DFT results

## Zn2HfSnO6 [R3]
WC results
ZnSnO3–ZnHfO3 mixing energy (R-3 endmembers as reference): 21.67 meV atom⁻¹